Simulation summary

Crystal & Symmetry & Method & Result \\
\hline
triclinic K2LiV5O14·5H2O & P-1 & r2SCAN meta-GGA & shear modulus G 10 GPa; modulus of elasticity in tension 27 GPa \\
monoclinic Al2GaAs3 & Cc & HSE06 hybrid DFT & computed minimum vertical gap between the valence and conduction bands 2.35 eV; computed band-gap energy (incl. SOC) 1.97 eV \\
orthorhombic ReRuSiO8 & C222_1 & r²SCAN+rVV10 & magnetization M 0.0 μB/atom \\
monoclinic V3La4SiO16 & C2 & r²SCAN+U & shear modulus G 33 GPa; modulus of elasticity in tension 91 GPa \\